{"formula": "4H-SiC", "sg": "P63mc", "case": "Pd on Si's site, 4H polytype, hexagonal (h) Si site, charge -1, 3 unpaired electrons, no free-carrier scattering, averaged over directions", "xc": "HSE06 (partly with r2SCAN force constants) + T-matrix and Boltzmann transport", "remark": "the same calculation in r2SCAN missed its lab check on dopants that give free carriers; the defect's scattering is probably a little low; leaves out scattering by the defect's spin or reorientation; from a small supercell, whose images affect the defect strongly", "k_L (300 K, defect conc. 1e17 cm⁻³) [W/(m·K)]": 464, "κ_lat(300 K) at a defect concentration of 1×10¹⁸ cm⁻³ [W/(m·K)]": 429, "κ_L at 300 K with 1 × 10¹⁹ defects/cm³ [W/(m·K)]": 334, "κ_L at 300 K with 1 × 10²⁰ defects/cm³ [W/(m·K)]": 170}
{"formula": "bond-breaking step N2H4* → NH2NH* + hydrogen adatom on iridium (111) with a preadsorbed NH density of 3.9 nm⁻²", "case": "1.03 nm² of surface per periodic cell", "xc": "optB88-vdW//rev-vdW-DF2", "remark": "the same calculation in rev-vdW-DF2 missed its lab check on clean surfaces' barriers; the layer has a lower arrangement that the search missed; the search may have missed a lower arrangement of the layer", "activation energy from the adsorbed reactant [eV]": 0.78, "reverse activation barrier from the separately adsorbed products [eV]": 0.62, "transition-state destabilization relative to the clean surface, both energies referenced to the gas (positive = less stable) [eV]": 0.49}
{"formula": "dissociation step CH3NC(CH3)(O)NCH3(ad) → MeC(NMe)2(ad) + O(ad) on Ru(10-15)", "case": "Me-amd: N,N'-dimethylacetamidinate", "xc": "optB88-vdW//rev-vdW-DF2", "remark": "the same calculation in rev-vdW-DF2 missed its lab check", "activation energy from the adsorbed reactant [eV]": 0.45}
{"formula": "dissociative electron capture by Ti(OH)4 in the gas phase giving Ti(OH)3 + OH⁻", "xc": "r2SCAN-D4//ωB97X-D3(BJ)", "remark": "not checked against measurements", "thermochemical reaction threshold ΔE(0 K) [eV]": 3.05}
{"formula": "wurtzite GaN alloyed with Gd at 4.17% of the cation sites", "case": "unstressed single-domain crystal, disorder represented by a single Ga46Gd2N48 quasirandom cell", "xc": "r2SCAN+rVV10", "remark": "not checked against measurements", "piezoelectric stress constant e33 [C/m²]": 0.88, "piezoelectric stress constant e31 [C/m²]": -0.46, "piezoelectric stress constant e15 [C/m²]": -0.33, "e31,f [C/m²]": -0.70}
{"formula": "zinc blende Al0.75Sc0.25N doped with 2.08% In on the cation sites", "case": "zero pressure, one Al35Sc12InN48 SQS", "xc": "r2SCAN+rVV10", "remark": "not checked against measurements", "ΔE vs. wurtzite (B4) [meV per formula unit]": 99.1}
{"formula": "gas-phase reaction [FeCl2]2 → 2 FeCl2", "xc": "ωB97M(2)//PBE0-D3(BJ)", "remark": "a ground state's spin is unsure", "reaction enthalpy for dissociation at 298 K [kJ/mol]": 147.5}
{"formula": "oxygen vacancy near the a-HfO2/a-InGa3Zn2O8 interface", "case": "5.0 Å deep in the a-InGa3Zn2O8 layer measured from interface 1, bonded to 2 Ga and 1 Zn", "xc": "HISS", "remark": "one site in one model; a metastable level in HSE06; the glass itself may hold the carrier; the same calculation in HSE06 missed its lab check", "(+1/0) charge transition level above the VBM of amorphous InGa3Zn2O8 [eV]": 3.29}